Calculated properties

formula  system  theory  remark  C_Q(¹⁷O) [MHz]
low-density amorphous InGaZnO4 (5.53 g/cm³)  O atom (bonded to 1 In, 1 Ga and 1 Zn; 3.19 Å from the defect) at interstitial H (charge +1; as a hydroxyl; nearest metals Zn at 2.5 Å, In at 2.6 Å, In at 2.6 Å, In at 2.7 Å and Ga at 2.9 Å)  LAK on r²SCAN geometries  such values missed their lab check; a learned potential made the glass  5.14